Calculated properties

[HSE] 4H-SiC (space group P63mc), B on C's site next to Mg on Si's site, 4H polytype, charge -2, spin 1/2, on the quasi-cubic site of C and the quasi-cubic site of Si, about C3v symmetry, nucleus: Si with 4 C at 1.89 to 1.91 Å, 2.89 Å from the atom with the most spin: net spin on the atom (in its Voronoi cell) = 0.006 electrons, net s spin on the atom (in its PAW sphere) = 0.002 electrons, net p spin on the atom (in its PAW sphere) = -0.002 electrons, net d spin on the atom (in its PAW sphere) = 0.001 electrons
[r²SCAN] trigonal YOF, Fe_Y center: distance from the Fe atom to its nearest neighbour, O (charge -3) = 1.95 Å, displacement of the Fe atom from the lattice site (charge -3) = 1.15 Å
[r2SCAN+rVV10] unsupported 6-cation-layer ZrO2 (001) slab cleaved from the monoclinic P21/c phase, p(2×1), clean surfaces, 2 Sm on Zr sites plus 1 O vacancy per 54 Å², dopants one cation layer below the surface (remark: not checked against measurements; includes a lasting rearrangement of the host; the k-mesh can miss a band edge; 4f levels left out): ionisation energy (face near the dopants) = 7.59 eV, ionisation energy (far face) = 8.12 eV, electron affinity (face near the dopants) = 3.39 eV, electron affinity (far face) = 3.91 eV, calculated band gap (counting any surface states) = 4.2 eV
[r2SCAN+rVV10] otherwise H-covered Si(110), reaction SnCl3* + H* → SnCl2* + HCl(g) (elimination from an adsorbed fragment; the group's Cl leaves with the other site's H, and its Sn atom bonds to that site) at two bonded surface atoms (Ge-SnCl3 and Ge-H), 1.25 nm² cell (remark: its k-points omit Γ, so the gap may be too wide): calculated gap of the thin slab with its surface states (before the step) = 2.01 eV, calculated gap of the thin slab with its surface states (after the step, with any gaseous product gone) = 1.48 eV
[ωB97X-D3(BJ)] homogeneous gas reaction in which Ru(CH2CHCH2)2 oxidatively adds CH4 to afford RuH(CH2CHCH2)2(CH3): transition-state entropy at 298 K and 1 bar (relative to the separated reactants, singlet path, step 2 of 2) = -147.8 J/(mol K), zero-point contribution to the transition-state enthalpy (relative to the separated reactants, singlet path, step 2 of 2) = 2.5 kJ/mol
[binary-encounter-Bethe (BEB) theory on G0W0 levels//ωB97X-D3(BJ)] gaseous BH2(SiH3), name: (silyl)borane (remark: not checked against measurements): total electron-impact ionization cross section at 12 eV = 0.119 Å², total electron-impact ionization cross section at 15 eV = 1.18 Å², total electron-impact ionization cross section at 20 eV = 3.20 Å², total electron-impact ionization cross section at 30 eV = 5.88 Å², total electron-impact ionization cross section at 50 eV = 7.49 Å², total electron-impact ionization cross section at 70 eV = 7.55 Å²
[HSE] Si dangling bond (backed by one Ge, one O and one Si) with Sb in place of the Si near the interface of SiO2 on Si0.5Ge0.5(001) strained to Si, 0.7 Å from interface 2 on the Si0.5Ge0.5 side (remark: one site in one model): net spin moment (charge state -1) = 1 μB, length of the Sb atom's shortest bond, to Si (charge state -1) = 2.535 Å, intrinsic atomic orbital (IAO) charge of the Sb atom (charge state -1) = 0.19 e, largest Hirshfeld spin of one atom, on Sb (charge state -1) = 0.52 μB
[r2SCAN+rVV10 with spin–orbit coupling] an adatom of Al on free-standing monolayer antimonene (buckled honeycomb) (remark: such values missed their lab check): transition level above valence band (+1/0) = -0.35 eV, transition level below conduction band (+1/0) = 1.58 eV, transition level relative to the vacuum level (+1/0) = -5.15 eV, transition level above valence band (0/-1) = 0.89 eV, transition level below conduction band (0/-1) = 0.35 eV, transition level relative to the vacuum level (0/-1) = -3.92 eV
[harmonic transition-state theory on optB88-vdW//rev-vdW-DF2] reaction CH3* → CH2* + H* on Si-terminated C54-TiSi2(111) precovered with 10.3 CH3 per nm², in-plane cell area 1.36 nm² (remark: the same calculation in rev-vdW-DF2 missed its lab check on clean surfaces' barriers; the surface itself rearranges; the layer rearranges into a lower form than its reference; the layer has a lower arrangement that the search missed; counts from the reactant's rearranged layer; may include a further rebuilding of the surface): log10 of the forward rate constant in s⁻¹ (200 °C) = 4.0, log10 of the forward rate constant in s⁻¹ (300 °C) = 5.6, log10 of the forward rate constant in s⁻¹ (400 °C) = 6.7
[r2SCAN+rVV10] a free-standing (001) film of 6 cation layers cut from polar orthorhombic (Pca21) HfO2, polar axis c, with 4 H2O taken up on each face per 26 Å² cell, faces named by its polarization as cut (remark: not checked against measurements; the film left that phase as it relaxed, and what it became depends on the search; some molecules are loosely bound and turn easily; sensitive to the arrangement of H; the k-mesh can miss a band edge): ionisation energy (polarization's negative face) = 6.65 eV, electron affinity (polarization's negative face) = 2.60 eV
[HSE06-D3//r2SCAN+rVV10] hexafluorobutadiene adsorbed on Ge(100)-(2×1), with one OH and one H on each dimer, and every OH on the same side of the row, coverage 0.78 × 10¹⁴ cm⁻², molecular state (remark: not checked against measurements; at best metastable, as a reacted form is lower in r2SCAN+rVV10): adsorption energy (negative if bound) = -0.36 eV
[r2SCAN+rVV10] hydroxylated h-La2O3(0001) with 10.0 OH nm⁻², C atom (in CH4AlO; bonded to 3 H and Al) of the adsorbed product of the step O-AlMe2* + H2O → O-AlMe(OH)* + CH4 (earlier: AlMe3 monomer binds at O-H and loses Me as CH4), θ = 0.83 nm⁻² (remark: one of several forms of this termination; the surface is metastable, as it has a lower form; the product may have lower forms): bond length C-H = 1.10 Å, bond length C-Al = 1.97 Å, height above the adsorbate-free surface's top heavy atom = 2.4 Å
[DD-RSH-CAM] ordered Ga0.25Al0.75P (space group P-43m, #215), Ta_Ga center, ordered alloy: zero phonon line (hole capture at charge 0) = 1.29 eV, relaxation energy (hole capture at charge 0) = 0.15 eV, mean phonon energy (hole capture at charge 0) = 47 meV, lower bound on the Huang Rhys factor (hole capture at charge 0) = 3.1, classical barrier to nonradiative capture (hole capture at charge 0) = 2.23 eV, emission peak if radiative (hole capture at charge 0) = 1.14 eV
[r2SCAN+rVV10] amorphous Ta2O5, reaction Ta-O + H2S → Ta-SH + H-O of one molecule with one Ta-O bond, at one 1.84 Å bond picked for a low transition state, with the attacked Ta bonded to 6 O, and the leaving O to 2 Ta at an angle of 141° to the bond (remark: a learned potential made the glass; the attacked bond doesn't fully break; a higher saddle may lie on the way): calculated gap of the cell at Γ (at the transition state) = 2.61 eV
[r2SCAN+rVV10] Pd(111) with 1.0 Br per nm² on its terrace, etch step *PdBr + *Br → PdBr2(g) (the Pd is an adatom, and takes Br from the terrace), 1.05 nm² cell (remark: not checked against measurements; another form of the site takes a further ligand with no barrier; r2SCAN+rVV10's magnetism here may be an artefact; the open-shell product is less sure): reaction energy (to the separated products) = 4.31 eV
[GGA-PBEsol] α-cristobalite SiO2(101) surface with 4.9 single silanol groups per nm², band of the O-H stretch of weakly hydrogen-bonded OH bonded to Si (the higher in wavenumber of 2 such; 2 modes per cell) at the reacting site before the step O-H* + Hf(NEtMe)4 → O-Hf(NEtMe)3* + HNEtMe, in-plane cell area of 1.6 nm² (remark: such values missed their lab check in r2SCAN+rVV10): harmonic wavenumber (intensity-weighted mean) = 3588 cm-1
[rev-vdW-DF2] reaction Ru(cymene)(chd)* → Ru(cyclo[CH2CHCHCHCHCH])(cymene)* + H* on Ru(0001) precovered with 7.5 O per nm², 1.59 nm² cell, chd: 1,3-cyclohexadiene, cymene: p-cymene: C-H distance in the transition state (breaking bond) = 1.67 Å, magnitude of the transition state's imaginary frequency (rigid slab) = 796 cm-1, net Bader charge on the adsorbate in the transition state = 0.41 e, zero-point correction to the forward barrier = -0.23 eV
[r2SCAN+rVV10] isolated Ti(ads) at step B (triangular microfacet) of Al(111) (remark: this method missed its lab check on metal adatoms; functionals disagree on its spin; one such structure, met by chance): adsorption energy from the free atom, once it has entered or rearranged the surface = -4.963 eV
[LAK on r2SCAN geometries] amorphous Ga-Zn oxide (Ga:Zn = 1:2), Zn atom (bonded to 4 O; 3.80 Å from the defect) at an O vacancy (charge +2; the missing O was bonded to 1 Ga and 2 Zn; nearest metals Zn at 2.0 Å, Ga at 2.0 Å, Zn at 2.2 Å, Ga at 3.2 Å and Zn at 3.2 Å) (remark: such values missed their lab check; a learned potential made the glass; includes a lasting rearrangement of the glass): quadrupole coupling C_Q of ⁶⁷Zn = 32.0 MHz
[TASK on r2SCAN geometries] InSb (F-43m) with Al on 3.12% of the In sites (4.5×10²⁰ cm⁻³), periodic array of neutral dopants, at the undoped r2SCAN+rVV10 lattice, no spin-orbit coupling (remark: the same calculation in HSE06 missed its lab check): calculated change in the band gap on doping (between the host-like band edges) = 0.038 eV
[RPBE//rev-vdW-DF2] reaction Hf(MeCp)(CH3)* → Hf(CH3)* + (MeCp)* on Hf/N-terminated HfN(100) (remark: this method puts whole depositions too far uphill): reaction energy (each species adsorbed separately) = 1.58 eV
[HISS] O vacancy near the interface of amorphous SiO2 on single-layer MoS2, SiO2 (amorphous), 7.5 Å in from interface 1, site with silicon coordination 2, μ_e at the valence band top of MoS2 (monolayer), energy referred to O2 molecules (remark: one site in one model; includes a wider rearrangement of the stack; not converged with the cell's size; not checked against measurements): formation energy (charge +2) = 5.98 eV
[harmonic transition-state theory on rev-vdW-DF2] the reaction SiH2OC(CF3)(CHC(CF3)(O))* → SiHOC(CF3)(CHC(CF3)(O))* + H* on Ir(100) (remark: this method missed its lab check on barriers; no saddle was found on the path): log10 of the forward rate constant in s⁻¹ (200 °C) = 12.1, log10 of the forward rate constant in s⁻¹ (300 °C) = 12.4, log10 of the forward rate constant in s⁻¹ (400 °C) = 12.6, log10 of the backward rate constant in s⁻¹ (300 °C, per site at unit coverages) = 1.2
[LC-ωPBE-D3(BJ)/SMD//B3LYP-D4] Al-P bond oxidation in an aqueous medium with H2O2 as the oxidizing agent (AlP represented by an Al(OH)2(H2O)-PH2 cluster), stepwise oxidative pathway, 1 M etchant, 3 added explicit waters (remark: this method missed its lab check; includes the metal's uptake of water; the metal may hold too few waters): Gibbs energy of the reactant complex relative to the separated reactants (25 °C) = -7.0 kJ/mol, Gibbs energy of the first transition state relative to the separated reactants (H transfer, 25 °C) = 31.4 kJ/mol, Gibbs energy of the first intermediate relative to the separated reactants (with the bond whole and no new group other than water on the metal, 25 °C) = -24.7 kJ/mol, Gibbs energy of the second transition state relative to the separated reactants (Al-O forms, 25 °C) = -20.5 kJ/mol, Gibbs energy of the second intermediate relative to the separated reactants (with the bond whole and a new group other than water on the metal, 25 °C) = -32.6 kJ/mol, Gibbs energy of the third transition state relative to the separated reactants (2 H transfers, 25 °C) = -16.5 kJ/mol